DFT results

Na$_{2}$BrCl (P4/mmm) by DFT (PBEsol) → mean atomic volume 24.2 A^3/atom
magnesium zinc cadmium oxide (Mg$_{2}$Zn$_{5}$CdO$_{8}$) (Pm) by DFT (PBEsol) → mean atomic volume 12.3 A^3/atom